Relaxed structures from a DFT study of the step MoCl5 → MoCl4* + Cl* on bare Al(111)

They can include metastable forms, forms that only their symmetry keeps from distorting, and reference structures, such as a clean host or a free molecule. Many lattices were held, and may come from another functional. Learned potentials proposed many of the starting structures, and made any amorphous part.

A slab (64 Al, 5 Cl and 1 Mo atoms, net moment 1.6 μB), relaxed in r2SCAN+rVV10 with the first 32 atoms held:
70
Lattice="11.281 0 0 -5.6405 9.7696 0 0 0 20" pbc="T T F"
Al 0 1.628 4.75
Al 2.82 1.628 4.75
Al 5.64 1.628 4.75
Al 8.461 1.628 4.75
Al -1.41 4.071 4.75
Al 1.41 4.071 4.75
Al 4.23 4.071 4.75
Al 7.051 4.071 4.75
Al -2.82 6.513 4.75
Al 0 6.513 4.75
Al 2.82 6.513 4.75
Al 5.64 6.513 4.75
Al -4.23 8.956 4.75
Al -1.41 8.956 4.75
Al 1.41 8.956 4.75
Al 4.23 8.956 4.75
Al 1.41 0.814 7.053
Al 4.23 0.814 7.053
Al 7.051 0.814 7.053
Al 9.871 0.814 7.053
Al 0 3.257 7.053
Al 2.82 3.257 7.053
Al 5.64 3.257 7.053
Al 8.461 3.257 7.053
Al -1.41 5.699 7.053
Al 1.41 5.699 7.053
Al 4.23 5.699 7.053
Al 7.051 5.699 7.053
Al -2.82 8.141 7.053
Al 0 8.141 7.053
Al 2.82 8.141 7.053
Al 5.64 8.141 7.053
Al 5.613 0.013 9.326
Al 8.445 0.005 9.326
Al 1.402 2.469 9.336
Al 4.216 2.48 9.347
Al 7.033 2.452 9.333
Al 9.859 2.452 9.326
Al 5.603 4.878 9.347
Al 8.433 4.903 9.324
Al -1.401 7.323 9.341
Al 4.199 7.32 9.342
Al 0 4.924 9.381
Al 2.823 4.888 9.403
Al 1.38 7.305 9.391
Al -4.236 7.363 9.355
Al -5.617 9.76 9.375
Al -2.851 9.755 9.354
Al -0.037 1.629 11.624
Al 2.814 1.597 11.575
Al 8.429 1.648 11.634
Al 5.604 1.661 11.629
Al -1.479 4.077 11.585
Al 7.002 4.084 11.63
Al -2.812 6.513 11.611
Al 5.663 6.53 11.577
Al -1.406 8.946 11.613
Al 1.371 9.013 11.592
Al 4.217 9 11.612
Al 1.339 4.002 11.689
Al 2.855 6.625 11.743
Al 4.136 4.124 11.998
Al 0.05 6.482 11.996
Al -4.238 8.961 12.019
Mo 2.053 5.282 13.801
Cl -4.242 8.943 14.19
Cl 0.875 3.221 14.273
Cl 4.161 4.076 14.3
Cl -0.038 6.5 14.298
Cl 3.254 7.337 14.269

A slab (64 Al, 5 Cl and 1 Mo atoms, net moment 1.6 μB), relaxed in rev-vdW-DF2 with the first 32 atoms held:
70
Lattice="11.281 0 0 -5.6405 9.7696 0 0 0 20" pbc="T T F"
Al 0 1.628 4.75
Al 2.82 1.628 4.75
Al 5.64 1.628 4.75
Al 8.461 1.628 4.75
Al -1.41 4.071 4.75
Al 1.41 4.071 4.75
Al 4.23 4.071 4.75
Al 7.051 4.071 4.75
Al -2.82 6.513 4.75
Al 0 6.513 4.75
Al 2.82 6.513 4.75
Al 5.64 6.513 4.75
Al -4.23 8.956 4.75
Al -1.41 8.956 4.75
Al 1.41 8.956 4.75
Al 4.23 8.956 4.75
Al 1.41 0.814 7.053
Al 4.23 0.814 7.053
Al 7.051 0.814 7.053
Al 9.871 0.814 7.053
Al 0 3.257 7.053
Al 2.82 3.257 7.053
Al 5.64 3.257 7.053
Al 8.461 3.257 7.053
Al -1.41 5.699 7.053
Al 1.41 5.699 7.053
Al 4.23 5.699 7.053
Al 7.051 5.699 7.053
Al -2.82 8.141 7.053
Al 0 8.141 7.053
Al 2.82 8.141 7.053
Al 5.64 8.141 7.053
Al 5.623 0.01 9.386
Al 8.453 0.009 9.397
Al 7.04 2.447 9.405
Al 9.859 2.444 9.396
Al 1.403 2.466 9.395
Al 4.228 2.47 9.396
Al 0.002 4.927 9.437
Al 5.616 4.872 9.397
Al 8.44 4.894 9.385
Al -1.402 7.323 9.388
Al 1.381 7.303 9.446
Al 4.203 7.319 9.401
Al -4.233 7.359 9.4
Al -5.616 9.759 9.438
Al -2.847 9.754 9.399
Al 2.835 4.88 9.473
Al 2.826 1.581 11.685
Al -1.464 4.07 11.706
Al -2.795 6.514 11.721
Al 5.682 6.528 11.689
Al -1.399 8.929 11.723
Al 1.385 9.003 11.713
Al 4.244 8.989 11.747
Al -0.016 1.61 11.761
Al 8.444 1.639 11.785
Al 5.612 1.659 11.758
Al 1.351 3.99 11.813
Al 7.008 4.077 11.761
Al 2.87 6.619 11.867
Al 0.065 6.475 12.149
Al 4.138 4.122 12.162
Al -4.224 8.951 12.247
Mo 2.053 5.285 13.928
Cl 0.874 3.219 14.384
Cl 3.26 7.342 14.389
Cl -4.182 8.926 14.422
Cl 4.146 4.082 14.476
Cl -0.026 6.494 14.465

A slab (64 Al, 5 Cl and 1 Mo atoms, net moment 1.6 μB), relaxed in PBEsol with the first 32 atoms held:
70
Lattice="11.281 0 0 -5.6405 9.7696 0 0 0 20" pbc="T T F"
Al 0 1.628 4.75
Al 2.82 1.628 4.75
Al 5.64 1.628 4.75
Al 8.461 1.628 4.75
Al -1.41 4.071 4.75
Al 1.41 4.071 4.75
Al 4.23 4.071 4.75
Al 7.051 4.071 4.75
Al -2.82 6.513 4.75
Al 0 6.513 4.75
Al 2.82 6.513 4.75
Al 5.64 6.513 4.75
Al -4.23 8.956 4.75
Al -1.41 8.956 4.75
Al 1.41 8.956 4.75
Al 4.23 8.956 4.75
Al 1.41 0.814 7.053
Al 4.23 0.814 7.053
Al 7.051 0.814 7.053
Al 9.871 0.814 7.053
Al 0 3.257 7.053
Al 2.82 3.257 7.053
Al 5.64 3.257 7.053
Al 8.461 3.257 7.053
Al -1.41 5.699 7.053
Al 1.41 5.699 7.053
Al 4.23 5.699 7.053
Al 7.051 5.699 7.053
Al -2.82 8.141 7.053
Al 0 8.141 7.053
Al 2.82 8.141 7.053
Al 5.64 8.141 7.053
Al 5.618 0.012 9.36
Al 8.45 0.006 9.368
Al 9.86 2.448 9.368
Al 1.4 2.467 9.371
Al 4.22 2.475 9.377
Al 7.035 2.451 9.37
Al -0.001 4.926 9.413
Al 2.828 4.884 9.436
Al 5.608 4.877 9.377
Al 8.437 4.899 9.359
Al -1.401 7.323 9.369
Al 1.379 7.306 9.422
Al 4.201 7.322 9.376
Al -4.233 7.36 9.385
Al -5.617 9.759 9.419
Al -2.848 9.754 9.384
Al 2.824 1.59 11.639
Al 5.673 6.527 11.642
Al -0.028 1.621 11.711
Al 8.435 1.644 11.706
Al 5.606 1.664 11.694
Al 1.342 3.989 11.748
Al -1.473 4.07 11.655
Al 7 4.082 11.694
Al -2.795 6.511 11.672
Al -1.394 8.932 11.673
Al 1.382 9.009 11.662
Al 4.228 8.992 11.699
Al 2.864 6.622 11.794
Al 4.129 4.128 12.069
Al 0.072 6.47 12.062
Al -4.229 8.955 12.07
Mo 2.068 5.28 13.833
Cl -4.198 8.932 14.247
Cl 0.89 3.232 14.261
Cl 3.258 7.319 14.281
Cl 4.129 4.088 14.38
Cl 0.016 6.472 14.373
